DFT results

## Ir2Al9(001) (P21/c, #14), 13.1 Å film
PET-MAD-S 1.6 (machine-learned potential) results
surface energy per unit area: 1.83 J m⁻²

## OsRuAl4(110) (C2/m, #12), 8.8 Å film
GGA-PBE results
remark: doubtful: it includes the strain energy of another functional's geometry
surface energy per unit area: 2.30 J m⁻²